We ran scalar-relativistic r2SCAN on the cobalt–antimony neutral-atom pair in isolation (lowest electronic state found) and found that its ε_HOMO(R = 1.3 Å) is -4.50 eV, its ε_HOMO(R = 1.4 Å) is -4.22 eV, its ε_HOMO(R = 1.5 Å) is -4.70 eV, its ε_HOMO(R = 1.6 Å) is -4.78 eV, its ε_HOMO(R = 1.8 Å) is -4.71 eV and its ε_HOMO(R = 2 Å) is -4.74 eV. When the P_S-H_i complex in molybdenite (MoS2) [#194] (2H polytype, at the measured lattice, charge 0, atom: P with 1 H at 1.40 Å, 3 Mo at 2.37 Å and 1 S at 2.96 Å, part of the defect) is calculated with HSE06 ΔSCF on r2SCAN geometries (remark: such values missed their lab check, which had only other elements), the P 2p XPS chemical shift vs. P on the S site (q = -1) is 1.61 eV. We ran harmonic transition-state theory on r2SCAN+rVV10//rev-vdW-DF2 on the reaction HCOOH* → HCO* + OH* on Ru(0001) precovered with 1.9 (EtCp) per nm² (1.59 nm² cell) (remark: the same calculation in rev-vdW-DF2 missed its lab check on clean surfaces' barriers; any barrier to entering the layer is left out) and found that its log10(reaction probability per collision from the gas) at 300 °C, site blocking by the layer ignored is 0.0. When the elementary step CH2CCHC* + * → CHCCHC* + H* on Ir(111) is calculated with rev-vdW-DF2, the d(C–H) at the transition state for the bond being cleaved is 1.38 Å, the magnitude of the imaginary vibrational wavenumber at the saddle point, slab kept rigid is 615 cm-1, the net Bader charge of the adsorbate at the transition state is -0.53 e and the E_ZPE(TS) − E_ZPE(IS) is -0.15 eV. We ran HSE06 on r2SCAN geometries on an O atom (neighbours Ga at 1.87 Å (which has 4 O), In at 2.07 Å (5 O), In at 2.13 Å (4 O); 3.26 Å from the defect) at an O vacancy (charge 0; the missing O was bonded to 2 In and 1 Ga; nearest metals In at 1.9 Å, In at 1.9 Å, Ga at 3.0 Å, In at 3.1 Å and Ga at 3.5 Å) in amorphous InGaZnO4 (remark: such values missed their lab check; a learned potential made the glass) and found that its oxygen-17 quadrupolar coupling C_Q is 4.34 MHz and its quadrupolar asymmetry is 0.54. We ran r2SCAN on N on O's site in amorphous Ga-Zn oxide (Ga:Zn = 1:5) (at an O site originally bonded to Zn at 1.93 Å, Zn at 1.95 Å, Zn at 1.95 Å, Zn at 2.02 Å) (remark: a learned potential made the glass; not checked against measurements, and a related check on crystals missed; a single hole may be bound too weakly; one site in one model; the holes would rather be in the valence band) and found that its effective Hubbard correlation energy U of the defect is 0.84 eV. We ran HSE06 on wz-Al0.75Sc0.25N:Mg,Ti with 8.33% Mg and 8.33% Ti as percentages of all cation sites (stress-free, one quasi-random Al28Sc12Ti4Mg4N48 cell, single domain) (remark: not checked against measurements) and found that its piezoelectric coefficient e33 is 2.56 C m⁻², its piezoelectric coefficient e31 is -0.67 C m⁻², its piezoelectric coefficient e15 is -0.21 C m⁻² and its clamped-film piezoelectric coefficient e31,f is -2.35 C m⁻². When the reaction MoO2I2(g) + 2 SiH4(g) → Mo(s) + 2 SiO(g) + 3 H2(g) + 2 HI(g) is calculated with ωB97M-V with measured sublimation enthalpies (remark: this method missed its lab check), the ΔH_rxn(298 K) is 1.31 eV. We ran r2SCAN+rVV10 on SiH4 on β-Si3N4(0001) (6.0 F/nm², 6.0 NH/nm²) (coverage 0.67 per nm², intact) and found that its nearest nonbonded approach of adsorbate H to surface H is 2.16 Å and its maximum change in Si–H bond length upon adsorption is 0.003 Å. When Ni_Si in TiSi [#62] is calculated with r2SCAN, the relaxation volume V_rel calculated with a supercell of 192 lattice sites is -0.1 Å3, the d_min(defect–Si) is 2.26 Å, the off-center displacement of the Ni defect atom is 0.09 Å and the Q_Bader(Ni), defect atom is -1.39 e. We ran RPBE on cluster of 4 Mo atoms on W(110) (lowest form found, unreacted with the surface) (remark: the same calculation in r2SCAN+rVV10 missed its lab check) and found that its island binding energy per atom with respect to well-separated adatoms (> 0 if bound) is 0.22 eV, its E_(N−1) + E1 − EN (adsorbed clusters and isolated adatom) is 0.50 eV, its formation energy per atom with respect to bulk metal is 0.38 eV, its binding energy per atom relative to free atoms (positive = bound) is 5.27 eV and its reaction energy for dissociation into adsorbed fragments of 2 and 2 atoms is 0.61 eV. We ran DD-RSH-CAM on Re_Ta in B-Ta2O5 [#15] and found that its nearest-neighbour Re–O distance, charge state +2 is 1.71 Å, its Δr(Re) from the lattice site, q = +2 is 0.07 Å, its nearest-neighbour Re–O distance, charge state +1 is 1.70 Å, its Δr(Re) from the lattice site, q = +1 is 0.07 Å, its nearest-neighbour Re–O distance, charge state 0 is 1.79 Å and its Δr(Re) from the lattice site, q = 0 is 0.10 Å. When B2 NiBe is calculated with PBEsol (remark: the lattice has imaginary phonons at 295 K in one or more functionals), the lattice constant a is 2.5829 Å. Experimentally, it has a = 2.616 Å (CsCl type). We ran harmonic transition-state theory on rev-vdW-DF2 on scission of chemisorbed CH2NCH into adsorbed CH2N and adsorbed CH on CsCl-type RuSi(110) with Ru/Si termination (remark: this method missed its lab check on barriers) and found that its 200 °C forward rate constant, log10(k/s⁻¹) is 2.7, its 300 °C forward rate constant, log10(k/s⁻¹) is 4.4, its 400 °C forward rate constant, log10(k/s⁻¹) is 5.6 and its log10 of the backward rate constant in site⁻¹ s⁻¹ at 300 °C and unit coverages is 0.1. When an O atom (bonded to 1 In and 3 Zn; 2.70 Å from the defect) at interstitial H (charge -1; as a hydroxyl; nearest metals Zn at 2.2 Å, Zn at 2.4 Å, Zn at 2.4 Å, Zn at 2.4 Å and Zn at 2.4 Å) in In-Zn-O in the amorphous phase (In:Zn at. ratio 1:3) is calculated with HSE06 on r2SCAN geometries (remark: such values missed their lab check; a learned potential made the glass; it may ionize in a larger cell; metals trap two of the electrons, and in HSE06 such forms are almost never as stable as charge +1), the oxygen-17 quadrupolar coupling C_Q is -0.81 MHz. We ran B2GP-PLYP-D3(BJ)//ωB97X-D3(BJ) on the gas-phase dissociation AlMe(OH2) → Al(OH2) + CH3 (remark: not checked against measurements; a structure keeps a stray imaginary mode) and found that its BDE(0 K) is 2.93 eV. When diffusion of interstitial sodium in ZB GaAs (path: the lowest for long-range travel, charge +1) is calculated with r2SCAN (remark: this method missed its lab check), the minimum eigenvalue of ΔPij = Pij(saddle) − ⟨Pij(ground state)⟩, averaged over orientations, P being the elastic dipole tensor (positive for expansion) is -3.1 eV, the middle eigenvalue of ΔP = P_saddle − ⟨P_ground state⟩, with ⟨ ⟩ the average over orientations (positive for lattice expansion) is 5.3 eV and the largest principal value of the saddle-point elastic dipole tensor relative to the orientationally averaged ground-state dipole tensor (positive for lattice expansion) is 5.3 eV. We ran rev-vdW-DF2 on Al(N(CH3)3) adsorbed on Al/Ir-terminated IrAl(110) and found that its net Bader charge of the adsorbate is 1.70 e, its adsorption-induced work function change at a coverage of one adsorbate per 1.02 nm² is -2.37 eV and its highest harmonic vibrational frequency of the adsorbate is 3039 cm-1. We ran harmonic transition-state theory on r2SCAN+rVV10//rev-vdW-DF2 on the reaction Ti(N(CH3)2)* → Ti(CH3NCH2)* + H* on Si/Ti-terminated Ti5Si3(0001) (remark: the same calculation in rev-vdW-DF2 missed its lab check on barriers; run without spin, with rev-vdW-DF2's change with spin added; the program warned about an electronic state) and found that its 200 °C forward rate constant, log10(k/s⁻¹) is 13.0, its 300 °C forward rate constant, log10(k/s⁻¹) is 13.1, its 400 °C forward rate constant, log10(k/s⁻¹) is 13.1 and its log10 of the backward rate constant in site⁻¹ s⁻¹ at 300 °C and unit coverages is -2.1. We ran harmonic transition-state theory on r2SCAN+rVV10//rev-vdW-DF2 on the reaction MoNBr* → MoBr* + N* on Mo/N-terminated β-Mo2N(001) (remark: the same calculation in rev-vdW-DF2 missed its lab check on barriers; the surface itself rearranges) and found that its 200 °C forward rate constant, log10(k/s⁻¹) is 4.1, its 300 °C forward rate constant, log10(k/s⁻¹) is 5.6, its 400 °C forward rate constant, log10(k/s⁻¹) is 6.7 and its log10 of the backward rate constant in site⁻¹ s⁻¹ at 300 °C and unit coverages is 10.5. When SrPd2As2 [#139] (r2SCAN structure) is calculated with HSE06, the ρλ along the a axis at constant λ is 17.5 ×10⁻¹⁶ Ω m², the resistivity–mean free path product for transport along c, constant-λ approximation is 11.8 ×10⁻¹⁶ Ω m² and the constant-mean-free-path ρλ (harmonic mean over the three principal axes) is 15.0 ×10⁻¹⁶ Ω m². We ran ωB97X-D3(BJ) on the gas-phase reaction Ru(C2H5)Cp(CO) + SiH(OSiH3)3 → RuH(Si(OSiH3)3)(C2H5)Cp(CO) (second reactant: a molecular model of a hydride; surface modeled: silica) (remark: the bond is only partly broken in the product) and found that its reaction entropy ΔSr (298 K, 1 bar) is -196.8 J/(mol K) and its change in zero-point energy on reaction is 9.3 kJ/mol. When SrTiO3 perovskite containing 1 titanium vacancy and 2 oxygen vacancies per 4 formula units (lowest arrangement found, stress-free, space group P1) is calculated with DD-PBE0 on r2SCAN+rVV10 geometries (remark: not checked against measurements), the theoretical band gap is 4.37 eV. We ran ωB97M-V with measured sublimation enthalpies and rev-vdW-DF2's formation energy of the solid on the reaction 5 MoF6(g) + 13 SiH3CH3(g) → Mo5Si3(s) + 10 SiF3CH3(g) + 39/2 H2(g) + 3 CH3(g) (remark: this method missed its lab check) and found that its ΔH_rxn(298 K) is -43.03 eV. When the gas-phase abstraction Ru(EtCp)2 + OH → Ru(cyclo[C(CHCH3)CHCHCHCH])(EtCp) + H2O is calculated with ωB97X-D3(BJ), the doublet TS entropy relative to isolated reactants (T = 298 K, p = 1 bar) is -140.7 J/(mol K) and the ZPE contribution to ΔH‡ relative to the separated reactants on the doublet surface is -1.8 kJ/mol. When an O atom (neighbours Ga at 1.85 Å (which has 4 O), In at 2.17 Å (5 O), In at 2.23 Å (6 O), In at 2.56 Å (6 O); 2.81 Å from the defect) at interstitial H (charge -1; as H on metal; nearest metals In at 1.9 Å, In at 2.0 Å, Ga at 2.8 Å, Ga at 3.2 Å and In at 3.4 Å) in In-Ga-O in the amorphous phase (In:Ga at. ratio 3:1) is calculated with LAK on r2SCAN geometries (remark: such values missed their lab check; a learned potential made the glass; usually not the lowest form at this charge), the oxygen-17 quadrupolar coupling C_Q is -2.87 MHz and the quadrupolar asymmetry is 0.34. We ran LDA on wz-GaN:Zn,Hf with 16.7% Zn and 16.7% Hf as percentages of all cation sites ((0001) film at -2% biaxial strain, one quasi-random Ga32Zn8Hf8N48 cell, single domain) (remark: not checked against measurements) and found that its elastic constant C11 is 320 GPa, its elastic constant C12 is 160 GPa, its elastic constant C13 is 130 GPa, its elastic constant C33 is 328 GPa and its elastic constant C44 is 69 GPa. We ran ωB97M-V//PBE0-D3(BJ) on the gas-phase reaction RhCl(CO)2 + H2 → RhH(CO)2 + HCl (remark: not checked against measurements) and found that its ΔH_rxn at 298 K is 71.4 kJ/mol, its Gibbs free energy change of the reaction at 298 K and 1 bar is 62 kJ/mol, its Gibbs free energy change of the reaction at 500 K and 1 bar is 56 kJ/mol and its Gibbs free energy change of the reaction at 700 K and 1 bar is 50 kJ/mol. We ran DD-PBE0 on nitrogen substituting for oxygen in amorphous indium gallium zinc oxide (In:Ga:Zn = 1:3:2) (at an O site originally bonded to Ga at 1.89 Å, Zn at 1.99 Å, Zn at 1.99 Å, Zn at 2.00 Å) (remark: a learned potential made the glass; not checked against measurements, and a related check on crystals missed; one site in one model) and found that its reaction energy Er for occupying the vacant O site from ½N2 (charge state going from 0 to -1, electron chemical potential at the CBM, negative if downhill) is -0.53 eV and its reaction energy Er for occupying the vacant O site from ½N2 (charge state going from +2 to -1, electron chemical potential at the CBM, negative if downhill) is -1.08 eV. We ran transition-state theory on rev-vdW-DF2//r2SCAN+rVV10 (no better than guessing on published processes) on the initial uptake of Mo(CO)6 after the inhibitor 1-hexyne (100 Pa; a full layer wherever it stays) on uncovered Mo(110) vs. NH2/NH-terminated amorphous Si3N4 (4.3 and 4.3 per nm² respectively) (precursor at 10 Pa) (remark: this method missed its lab check on sticking probabilities; first steps on ideal surfaces, not a film's selectivity; one patch of a glass that a learned potential made; the slab has a lower form; this approach missed its lab check on selectivity; uptake on Mo(110) may be too low) and found that its log10[uptake rate on Mo(110) / uptake rate on Si3N4] at 150 °C is -60.8, its log10[uptake rate on Mo(110) / uptake rate on Si3N4] at 250 °C is -49.8 and its log10[uptake rate on Mo(110) / uptake rate on Si3N4] at 350 °C is -42.3. When the transition state of the gas-phase reaction Hf(N(CH3)2)3Cp + Si(NH2)4 → Hf(NHSi(NH2)3)(N(CH3)2)3 + CpH (singlet path; second reactant: a molecular model of an amino group; surface modeled: silicon nitride) is calculated with ωB97X-D3(BJ) (remark: another of the model's groups binds in the highest saddle, which may lie too low), the absolute value of the imaginary frequency is 1372 cm-1, the Hf···N separation in the additional bonding contact between the reactants is 2.41 Å, the Mayer bond order for the additional inter-reactant Hf-N bond is 0.42 and the overall charge on the first reactant's atoms by Hirshfeld (stockholder) partitioning is -0.11 e. We ran ωB97M-V//ωB97X-D3(BJ) on dissociative electron ionization of gaseous (CuF)2 to CuF⁺, neutral CuF and 2 electrons (remark: not checked against measurements; unsure, as CCSD(T) disagrees) and found that its thermodynamic energy threshold E_thr at 0 K is 12.13 eV.